Computed values

Crystal & Space group & Case & Method & Result \\
\hline
tetragonal Pr3RhTe4 & I-42d & (211)-oriented surface & r2SCAN+rVV10 & surface formation energy 0.88 J m⁻² \\
CaPbSiO5 & C2/c & - & r²SCAN & mean atomic volume 13.0 Å³ per atom \\
orthorhombic GaHf2TaO8 & Imm2 & - & HSE06 & calculated smallest direct gap 4.48 eV; calculated band gap including spin-orbit coupling 4.47 eV \\
K7Mo3O13 & P1 & - & r2SCAN+U & formation enthalpy -2.07 eV/atom \\
rhombohedral SrScZn3 & R-3m & - & r2SCAN+rVV10 & average surface energy of the equilibrium crystal shape 0.74 J m⁻²; Wulff area fraction of the main facet family 58 %; flatness of the minimum-surface-energy crystal shape 2.79; elongation of the equilibrium morphology 1; degree of sphericity of the equilibrium crystal habit 0.77; energy of formation of a 5 nm nanocrystal -0.172 eV/atom \\
monoclinic CuMg4O5 & C2/m & - & r2SCAN+U & density ρ 4.25 g/cm3; energy relative to the most stable decomposition products 21 meV/atom \\
tetragonal Ba2Pt2CdZn & P-4m2 & - & r²SCAN & mean atomic volume 26.3 Å³ per atom \\
orthorhombic Cs2LiAlAs2 & Pmma & - & HSE06 & calculated E_gap 0.40 eV \\
Ag8CdIn7Te8S7I & P1 & - & HSEsol & formation enthalpy -0.41 eV/atom \\
orthorhombic sodium trisilicate & Cmc2_1 & - & HSE06 & calculated smallest direct gap 6.65 eV \\
tetragonal KSr2Nb3Ru8Sn5 & P4/mmm & - & r²SCAN & average surface energy of the equilibrium crystal shape 0.44 J m⁻²; Wulff area fraction of the main facet family 78 %; flatness of the minimum-surface-energy crystal shape 6.75; elongation of the equilibrium morphology 1; degree of sphericity of the equilibrium crystal habit 0.53; energy of formation of a 5 nm nanocrystal -0.239 eV/atom \\
tetragonal RbNaSr2Ru6As6 & P4mm & - & r2SCAN+rVV10 & average surface energy of the equilibrium crystal shape 0.46 J m⁻²; Wulff area fraction of the main facet family 78 %; flatness of the minimum-surface-energy crystal shape 6.94; elongation of the equilibrium morphology 1; degree of sphericity of the equilibrium crystal habit 0.54; energy of formation of a 5 nm nanocrystal -0.500 eV/atom \\